Compound & Symmetry & System & experiment & Theory & Calculated band gap [eV] \\
\hline
Al$_5$P$_3$As$_2$ & #5 & (100) surface, 17.6 Å thick film & - & HISS & 1.20 \\
orthorhombic LaYO$_3$ & - & - & - & HISS & 7.18 \\
L12 Pt$_3$Sn & - & - & - & r2SCAN+SOC & 0.00 \\
CoPtNi$_2$ & #139 & - & - & optB88-vdW & 0.00 \\
Co3NiCu2 & P-6m2 & (11-20) surface, 3.7 Å film & - & DFT (PBEsol) & 0.00 \\
TaW$_2$Mo & #99 & - & - & HSE12s & 0.00 \\
PtPd$_3$Te$_8$ & #12 & - & - & HSE06+D3(BJ) & 0.00 \\
Nb$_2$O$_5$ & #12 & - & Nb2O5 (phase not stated): band gap = 3.4 eV (approximate) & r2SCAN meta-GGA & 2.99 \\
Fe5Pt5Pd2 & - & (100) film, about 12 Å thick (on the ordered crystal's own axes) & - & HSE06 hybrid DFT & 0.00 \\
Hf2GaC & R-3m & (11-20) surface, 9.8 Å film & - & HSE06 hybrid DFT & 0.00 \\
Al$_2$C & #194 & - & - & HSE06 hybrid DFT & 0.42 \\
CrAl$_{12}$ & - & (001)-oriented film, t ≈ 8 Å, outermost Al atoms replaced with Ga & - & HSEsol & 0.00 \\
Nb$_4$CrFeB$_4$ & #83 & - & - & OFR2 & 0.00 \\
ZrNi$_3$Ge$_2$ & #194 & - & - & r2SCAN+rVV10 & 0.00 \\
Nb$_6$Mo$_5$Ru & #71 & (001) surface, 20.3 Å thick film & - & HISS & 0.00 \\
LiLuTe$_2$ & #164 & (11$\bar{2}$0) surface, 4.2 Å thick film & - & r2SCAN+D3(BJ)-ATM & 2.13 \\
Mg$_2$La$_3$In$_4$ & #12 & - & - & HSE06 hybrid DFT & 0.00 \\
NaSr2O6I & Fm-3m & - & - & HSEsol & 4.89 \\
ReW$_4$S$_9$Te & Cm & - & - & r2SCAN meta-GGA & 0.00 \\
PbSn$_2$Te$_3$ & #71 & (010) surface, 15.9 Å thick film & - & HISS+SOC & 0.25 \\
CrMo$_3$C$_2$N$_2$ & #156 & - & - & DFT-LDA & 0.00 \\
BaMnPtO$_6$ & #149 & (11$\bar{2}$0) surface, 7.7 Å thick film & - & DFT (PBEsol) & 0.00 \\
TiVCoAl & F-43m & (110) surface, 4.2 Å film & - & DFT-LDA & 0.00 \\
ScRhCu$_2$ & #139 & (100) surface, 7.3 Å thick film & - & r2SCAN meta-GGA & 0.00 \\